Formula	System	Functional	Remark	Harmonic O–H stretch wavenumber [cm⁻¹]	Oxygen–hydrogen bond length [Å]	Bader net charge on hydrogen [e]
interstitial H in amorphous In-Zn oxide (In:Zn = 5:1)	charge +1, as a hydroxyl whose O is bonded to In at 2.22 Å, In at 2.26 Å, In at 2.27 Å, with the next O 1.64 Å from H	r2SCAN	a learned potential made the glass; this method's wavenumbers just missed their lab check	2972	1.002	0.61
H interstitial in an amorphous In-Ga mixed oxide (In:Ga = 1:2 by moles of metal)	+1 charge state, OH with O bonded to In×2 (2.13/2.17 Å), d(H···O) = 1.88 Å to the next O	r2SCAN	a learned potential made the glass; this method's wavenumbers just missed their lab check	3412	0.980	0.59
H interstitial in an amorphous In-Zn mixed oxide (In:Zn = 2:1 by moles of metal)	q = -1, O–H group with O–In = 2.19, 2.28, 2.32 Å and H···O = 2.09 Å to the next O	r2SCAN	a learned potential made the glass; this method's wavenumbers just missed their lab check	3540	0.978	0.59
H interstitial in an amorphous In-Ga mixed oxide (In:Ga = 2:1 by moles of metal)	charge -1, H bonded to an O whose neighbours are Ga at 2.03 Å, Ga at 2.12 Å, In at 2.24 Å, next O at 1.7 Å from the H	r2SCAN	a learned potential made the glass; this method's wavenumbers just missed their lab check	3363	0.981	0.61
H interstitial in amorphous In-Ga-Zn-O (In:Ga:Zn = 2:1:3)	charge -1, as a hydroxyl whose O is bonded to Zn at 2.23 Å, Zn at 2.28 Å, In at 2.35 Å, In at 2.44 Å, with the next O 2.93 Å from H	r2SCAN	a learned potential made the glass; this method's wavenumbers just missed their lab check	3574	0.974	0.53
interstitial H in amorphous In-Zn oxide (In:Zn = 1:2)	charge -1, as a hydroxyl whose O is bonded to Zn at 1.93 Å, In at 2.27 Å, Zn at 2.36 Å, with the next O 1.68 Å from H	r2SCAN	a learned potential made the glass; this method's wavenumbers just missed their lab check	3245	0.986	0.59
H interstitial in amorphous In-Ga-Zn-O (In:Ga:Zn = 3:2:1)	in charge state +1, bonded as H–O(Ga)(In)2 with O–Ga 2.10 Å and O–In 2.15, 2.40 Å, next O 1.7 Å from H	r2SCAN	a learned potential made the glass; this method's wavenumbers just missed their lab check	3011	1.002	0.62
interstitial H in amorphous InGaZnO4	charge +1, as a hydroxyl whose O is bonded to Ga at 1.95 Å, In at 2.31 Å, In at 2.37 Å, with the next O 1.86 Å from H	r2SCAN	a learned potential made the glass; this method's wavenumbers just missed their lab check	3395	0.983	0.61